DFT results

| formula | case | method | remark | result |
|---|---|---|---|---|
| α-cristobalite SiO$_{2}$(101) slab bearing 4.9 single silanols (≡Si-OH) per square nanometer of surface | gain peak (mostly the antisymmetric deformation of CH3 bonded to Mo) in the infrared difference spectrum (after less before, reacting groups only, field normal to the surface, 20 cm-1 line width) of the step O-MoCl4* + AlMe3 → O-MoMeCl3* + AlMe2Cl (earlier: MoCl5 binds at O-H and loses Cl as HCl), 1.6 nm² surface cell | r²SCAN+rVV10 | such values missed their lab check in r2SCAN+rVV10; the product may have lower forms | harm. freq. 1412 cm^-1 |
| alpha-germanium | phosphorus at a substitutional site next to boron at a substitutional site, at the measured lattice, charge 0, C3v symmetry, local vibrational mode: the 3rd highest of 4, 2-fold degenerate | HSE06 | - | vibrational wavenumber in the harmonic approximation using a cell with 64 sites and a single k point 339 cm^-1 |